MnFeCo3PtNi2 (P2/m) was studied in GGA-PBEsol (remark: doubtful: it relaxed to a cell whose proportions differ from the given one's by over 8%), where its energy of mixing from Fe2Co3PtNi2 and Mn2Co3PtNi2 in the Cmmm structure equals 5.195 meV/atom, its Poisson's ratio (Hill average) equals 0.281, its longitudinal speed of sound in a polycrystal equals 5.468 km/s, its transverse speed of sound in a polycrystal equals 3.018 km/s and its elastic Debye temperature equals 445.5 K.